compound  symmetry  functional  tantalum electric field gradient (V_zz) [×10²¹ V/m²]  EFG asymmetry (Ta)  modulus of the tantalum nuclear quadrupole coupling e²Qq/h [MHz]  highest-frequency Ta NQR line [MHz]  vanadium electric field gradient (V_zz) [×10²¹ V/m²]  EFG asymmetry (V)
Ta2VRu3  Cmmm  DFT-r2SCAN  6.32  0.12  484  104  -0.76  0.51